Crystal  Symmetry  Case  Method  Remark  Result
Nb6C3N  R3  neutral C-on-N antisite, 40-atom cell, from the pure elements  DFT (PBEsol)  -  formation energy E$_f$ 1.50 eV
Hf2Ir  I4/mmm  (100) surface, 4.9 Å film  DFT-LDA  -  electronic DOS in a window of about ±0.2 eV centered on the Fermi energy 1.279 states/eV per atom
ScHfIrCu(110) surface  F$\bar{4}$3m, cubic  9.1 Å film  vdW-DF-cx  doubtful: it includes the strain energy of another functional's geometry  specific surface energy 1.97 J m-2
CaZrNbVO$_8$  I$\bar{4}$m2, tetragonal  -  r2SCAN meta-GGA  -  Θ$_D$ (elastic) 484.1 K
ScAg$_2$In$_4$  P4/mmm, tetragonal  Cd incorporated on the In sublattice (Cd$_{In}$), 1 in 16  r2SCAN meta-GGA  -  substitutional energy 0.11 eV
RbAgI$_2$  I$\bar{4}$m2, tetragonal  -  HSE06 hybrid DFT  -  calculated widest band gap in the vicinity of the Fermi level 3.264 eV; calculated occupied-unoccupied gap 3.264 eV
Ti3Pt2NiGe3  P3m1  -  HSE06 hybrid DFT  -  calculated widest band gap in the vicinity of the Fermi level 1.188 eV; calculated occupied-unoccupied gap 1.188 eV
CoC$_4$N$_2$H$_4$Cl$_2$  Cmmm, orthorhombic  2D slab, 1 layer  PBEsol+SOC  -  magnetic moment per atom 0.23 Bohr magnetons per atom
GeSeTe  Pmm2, orthorhombic  -  rVV10  -  average volume per atom 29.7 Å^3/atom
AuInSn  F-43m  -  DFT (PBEsol)  -  bulk elastic modulus 75 GPa
B$_2$AsP  Pmc2$_1$, orthorhombic  -  GFN1-xTB (tight binding)  -  average volume per atom 12.5 Å^3/atom
MgRhCu$_2$  P4/mmm, tetragonal  neutral Cu vacancy (V$_{Cu}$), 32-atom cell, from the pure elements  optPBE-vdW  doubtful: it includes the strain energy of another functional's geometry  formation energy E$_f$ 1.15 eV